First-principles data

When ⅔ F + ⅓ N on diamond (111) at −1% strain is calculated with GGA-PBEsol (remark: counted from the hydrogen-terminated face), the added surface stress is 4.16 N/m. When KAu(IO3)4 [P-1, No. 2] is calculated with HSE, the calculated band gap is 3.13 eV. When the (10-11) face of CoPt3Sb8 [R-3, No. 148] is calculated with RPBE, the adsorption energy of H by RPBE is 0.10 eV, the adsorption energy of CO by RPBE is -1.35 eV and the adsorption energy of H less that of CO by RPBE is 1.45 eV. When the Y-segregated Σ11 (113) Ag GB is calculated with PBE, the work of separation is 1.63 J/m², the segregation energy of the least bound solute is -0.192 eV and the boundary expansion is 0.746 Å.